Calculations on Au2 Ga2 In1 (#194) (crystal structure from r2SCAN) with PBEsol + Boltzmann transport with a constant mean free path (remark: the same calculation in r2SCAN missed its lab check) yield an apparent carrier density from the size of the mean Hall coefficient at 295 K of 17.0 ×10²² cm⁻³ and a Hall mobility at 295 K per nm of mean free path of 0.303 cm²/(V s).
With r²SCAN + Boltzmann transport with a constant mean free path, we obtain for La4Si4I3 (C2/m) (r2SCAN structure, axes b < c < a) (remark: this method missed its lab check; without dispersion, so weakly bound layers or chains may lie too far apart; may not be converged; the bands' parts of the mean Hall coefficient nearly cancel, so unequal scattering could change even its sign; so anisotropic that a polycrystal's value can lie far from the mean; numerically unsure, as it hardly conducts in one direction) an apparent carrier density from the size of the mean Hall coefficient at 295 K of 0.475 ×10²² cm⁻³.
Calculations on HfIr3 (Pm-3m) (r2SCAN structure) with LAK + Boltzmann transport with a constant mean free path (remark: the same calculation in r2SCAN missed its lab check) yield an apparent carrier density from the size of the mean Hall coefficient at 295 K of 3.30 ×10²² cm⁻³ and a Hall mobility at 295 K per nm of mean free path of 2.13 cm²/(V s).
With LAK + Boltzmann transport with a constant mean free path, we obtain for zeta-CoZn13 (r2SCAN-relaxed structure, c < b < a) (remark: the same calculation in r2SCAN missed its lab check) an apparent carrier density from the size of the mean Hall coefficient at 295 K of 2.33 ×10²² cm⁻³ and a Hall mobility at 295 K per nm of mean free path of 1.40 cm²/(V s).
With LAK + Boltzmann transport with a constant mean free path, we obtain for Cu2 Si2 Sr1 (#139) (crystal structure from r2SCAN) (remark: the same calculation in r2SCAN missed its lab check) an apparent carrier density from the size of the mean Hall coefficient at 295 K of 18.5 ×10²² cm⁻³ and a Hall mobility at 295 K per nm of mean free path of 0.269 cm²/(V s).
Calculations on Pd2 Si3 Y3 (#63) (r2SCAN-relaxed structure, a < b < c) with LAK + Boltzmann transport with a constant mean free path (remark: the same calculation in r2SCAN missed its lab check; so anisotropic that a polycrystal's value can lie far from the mean) yield an apparent carrier density from the size of the mean Hall coefficient at 295 K of 1.38 ×10²² cm⁻³ and a Hall mobility at 295 K per nm of mean free path of 1.38 cm²/(V s).
Calculations on Ni3 Te2 (#11) (r2SCAN-relaxed structure, b < a < c) with r²SCAN + Boltzmann transport with a constant mean free path (remark: this method missed its lab check; the bands' parts of the mean Hall coefficient nearly cancel, so unequal scattering could change even its sign) yield an apparent carrier density from the size of the mean Hall coefficient at 295 K of 6.11 ×10²² cm⁻³ and a Hall mobility at 295 K per nm of mean free path of 0.639 cm²/(V s).
Calculations on Ca4 Ge3 Ni4 (#63) (r2SCAN-relaxed structure, a < b < c) with PBEsol + Boltzmann transport with a constant mean free path (remark: the same calculation in r2SCAN missed its lab check; so anisotropic that a polycrystal's value can lie far from the mean) yield an apparent carrier density from the size of the mean Hall coefficient at 295 K of 1.27 ×10²² cm⁻³ and a Hall mobility at 295 K per nm of mean free path of 2.34 cm²/(V s).
Calculations on La1 Ni1 P1 (#194) (crystal structure from r2SCAN) with r²SCAN + Boltzmann transport with a constant mean free path (remark: this method missed its lab check; the bands' parts of the mean Hall coefficient nearly cancel, so unequal scattering could change even its sign; so anisotropic that a polycrystal's value can lie far from the mean) yield an apparent carrier density from the size of the mean Hall coefficient at 295 K of 13.8 ×10²² cm⁻³ and a Hall mobility at 295 K per nm of mean free path of 0.169 cm²/(V s).
With PBEsol + Boltzmann transport with a constant mean free path, we obtain for Ru3Sn7 (Im-3m) (r2SCAN structure) (remark: the same calculation in r2SCAN missed its lab check) an apparent carrier density from the size of the mean Hall coefficient at 295 K of 0.532 ×10²² cm⁻³ and a Hall mobility at 295 K per nm of mean free path of 4.62 cm²/(V s).
With LAK + Boltzmann transport with a constant mean free path, we obtain for I (Immm) (r2SCAN structure, axes a < b < c) (remark: the same calculation in r2SCAN missed its lab check; without dispersion, so weakly bound layers or chains may lie too far apart; the lattice has imaginary phonons at 295 K in one or more functionals; so anisotropic that a polycrystal's value can lie far from the mean; numerically unsure, as it hardly conducts in one direction) an apparent carrier density from the size of the mean Hall coefficient at 295 K of 1.23 ×10²² cm⁻³.
Calculations on In7 K2 Sr1 (#63) (r2SCAN-relaxed structure, a < b < c) with r²SCAN + Boltzmann transport with a constant mean free path (remark: this method missed its lab check) yield an apparent carrier density from the size of the mean Hall coefficient at 295 K of 1.02 ×10²² cm⁻³ and a Hall mobility at 295 K per nm of mean free path of 1.44 cm²/(V s).
Calculations on Cu1 Hf5 Sb3 (#193) (crystal structure from r2SCAN) with LAK + Boltzmann transport with a constant mean free path (remark: the same calculation in r2SCAN missed its lab check; so anisotropic that a polycrystal's value can lie far from the mean) yield an apparent carrier density from the size of the mean Hall coefficient at 295 K of 1.43 ×10²² cm⁻³ and a Hall mobility at 295 K per nm of mean free path of 1.97 cm²/(V s).
With PBEsol + Boltzmann transport with a constant mean free path, we obtain for Ni4B3 (C2/c) (r2SCAN structure, axes b < a < c) (remark: the same calculation in r2SCAN missed its lab check) an apparent carrier density from the size of the mean Hall coefficient at 295 K of 5.34 ×10²² cm⁻³ and a Hall mobility at 295 K per nm of mean free path of 0.724 cm²/(V s).
With HSE06 + Boltzmann transport with a constant mean free path, we obtain for C1 Nb2 (#62) (crystal structure from r²SCAN, cell edges b, c, a in order of increasing length) (remark: the same calculation in r2SCAN missed its lab check) an apparent carrier density from the size of the mean Hall coefficient at 295 K of 0.420 ×10²² cm⁻³ and a Hall mobility at 295 K per nm of mean free path of 3.80 cm²/(V s).
With r²SCAN + Boltzmann transport with a constant mean free path, we obtain for YMgAg (P-62m) (r2SCAN structure) (remark: this method missed its lab check; so anisotropic that a polycrystal's value can lie far from the mean) an apparent carrier density from the size of the mean Hall coefficient at 295 K of 2.19 ×10²² cm⁻³ and a Hall mobility at 295 K per nm of mean free path of 1.92 cm²/(V s).
Calculations on h-ZrRuP (#189) (crystal structure from r2SCAN) with PBEsol + Boltzmann transport with a constant mean free path (remark: the same calculation in r2SCAN missed its lab check; so anisotropic that a polycrystal's value can lie far from the mean) yield an apparent carrier density from the size of the mean Hall coefficient at 295 K of 0.813 ×10²² cm⁻³ and a Hall mobility at 295 K per nm of mean free path of 4.97 cm²/(V s).
Calculations on Zr2Si (I4/mcm) (r2SCAN structure) with r²SCAN with spin–orbit coupling + Boltzmann transport with a constant mean free path (remark: the same calculation in r2SCAN missed its lab check; so anisotropic that a polycrystal's value can lie far from the mean) yield an apparent carrier density from the size of the mean Hall coefficient at 295 K of 2.17 ×10²² cm⁻³ and a Hall mobility at 295 K per nm of mean free path of 1.49 cm²/(V s).
With PBEsol + Boltzmann transport with a constant mean free path, we obtain for B6 La1 (#221) (crystal structure from r2SCAN) (remark: the same calculation in r2SCAN missed its lab check) an apparent carrier density from the size of the mean Hall coefficient at 295 K of 3.63 ×10²² cm⁻³ and a Hall mobility at 295 K per nm of mean free path of 1.05 cm²/(V s).
Calculations on Be2 Nb1 (#227) (crystal structure from r2SCAN) with LAK + Boltzmann transport with a constant mean free path (remark: the same calculation in r2SCAN missed its lab check) yield an apparent carrier density from the size of the mean Hall coefficient at 295 K of 2.82 ×10²² cm⁻³ and a Hall mobility at 295 K per nm of mean free path of 1.17 cm²/(V s).
Calculations on Cd1 Pt2 Sr2 (#71) (r2SCAN-relaxed structure, a < b < c) with r²SCAN with spin–orbit coupling + Boltzmann transport with a constant mean free path (remark: the same calculation in r2SCAN missed its lab check) yield an apparent carrier density from the size of the mean Hall coefficient at 295 K of 4.34 ×10²² cm⁻³ and a Hall mobility at 295 K per nm of mean free path of 0.857 cm²/(V s).
Calculations on LiLaBi2 (P4/nmm) (r2SCAN structure) with r²SCAN with spin–orbit coupling + Boltzmann transport with a constant mean free path (remark: the same calculation in r2SCAN missed its lab check; without dispersion, so weakly bound layers or chains may lie too far apart; so anisotropic that a polycrystal's value can lie far from the mean) yield an apparent carrier density from the size of the mean Hall coefficient at 295 K of 0.0794 ×10²² cm⁻³ and a Hall mobility at 295 K per nm of mean free path of 16.3 cm²/(V s).
With HSE06 + Boltzmann transport with a constant mean free path, we obtain for LaCo2B2 (I4/mmm) (r2SCAN structure) (remark: the same calculation in r2SCAN missed its lab check) an apparent carrier density from the size of the mean Hall coefficient at 295 K of 2.46 ×10²² cm⁻³ and a Hall mobility at 295 K per nm of mean free path of 1.60 cm²/(V s).
With PBEsol + Boltzmann transport with a constant mean free path, we obtain for Be12 Ta1 (#139) (crystal structure from r2SCAN) (remark: the same calculation in r2SCAN missed its lab check) an apparent carrier density from the size of the mean Hall coefficient at 295 K of 4.76 ×10²² cm⁻³ and a Hall mobility at 295 K per nm of mean free path of 0.833 cm²/(V s).
With HSE06 + Boltzmann transport with a constant mean free path, we obtain for LaCu2Ge2 (I4/mmm) (r2SCAN structure) (remark: the same calculation in r2SCAN missed its lab check) an apparent carrier density from the size of the mean Hall coefficient at 295 K of 1.73 ×10²² cm⁻³ and a Hall mobility at 295 K per nm of mean free path of 2.30 cm²/(V s).
With PBEsol + Boltzmann transport with a constant mean free path, we obtain for CaCdPb (P-62m) (r2SCAN structure) (remark: the same calculation in r2SCAN missed its lab check) an apparent carrier density from the size of the mean Hall coefficient at 295 K of 0.744 ×10²² cm⁻³ and a Hall mobility at 295 K per nm of mean free path of 1.98 cm²/(V s).
Calculations on D03 Cu3Al (crystal structure from r2SCAN) with PBEsol + Boltzmann transport with a constant mean free path (remark: the same calculation in r2SCAN missed its lab check; the lattice has imaginary phonons at 295 K in one or more functionals) yield an apparent carrier density from the size of the mean Hall coefficient at 295 K of 13.1 ×10²² cm⁻³ and a Hall mobility at 295 K per nm of mean free path of 0.670 cm²/(V s).
With r²SCAN with spin–orbit coupling + Boltzmann transport with a constant mean free path, we obtain for Zr5Rh2In4 (Pbam) (r2SCAN structure, axes c < a < b) (remark: the same calculation in r2SCAN missed its lab check; so anisotropic that a polycrystal's value can lie far from the mean) an apparent carrier density from the size of the mean Hall coefficient at 295 K of 0.187 ×10²² cm⁻³ and a Hall mobility at 295 K per nm of mean free path of 9.33 cm²/(V s).
With PBEsol + Boltzmann transport with a constant mean free path, we obtain for Al1 Cu1 Y1 (#189) (crystal structure from r2SCAN) (remark: the same calculation in r2SCAN missed its lab check) an apparent carrier density from the size of the mean Hall coefficient at 295 K of 5.41 ×10²² cm⁻³ and a Hall mobility at 295 K per nm of mean free path of 0.789 cm²/(V s).
Calculations on Zr5CuSn3 (P63/mcm) (r2SCAN structure) with LAK + Boltzmann transport with a constant mean free path (remark: the same calculation in r2SCAN missed its lab check; may not be converged; so anisotropic that a polycrystal's value can lie far from the mean) yield an apparent carrier density from the size of the mean Hall coefficient at 295 K of 4.01 ×10²² cm⁻³ and a Hall mobility at 295 K per nm of mean free path of 0.763 cm²/(V s).
With PBEsol + Boltzmann transport with a constant mean free path, we obtain for CsCl-type MgPd (crystal structure from r2SCAN) (remark: the same calculation in r2SCAN missed its lab check; the lattice has imaginary phonons at 295 K in one or more functionals) an apparent carrier density from the size of the mean Hall coefficient at 295 K of 10.7 ×10²² cm⁻³ and a Hall mobility at 295 K per nm of mean free path of 0.729 cm²/(V s).
With HSE06 + Boltzmann transport with a constant mean free path, we obtain for Ru1 Si1 Ti1 (#46) (DFT-r2SCAN optimised structure, c0 < a0 < b0) (remark: the same calculation in r2SCAN missed its lab check; so anisotropic that a polycrystal's value can lie far from the mean) an apparent carrier density from the size of the mean Hall coefficient at 295 K of 1.23 ×10²² cm⁻³ and a Hall mobility at 295 K per nm of mean free path of 1.23 cm²/(V s).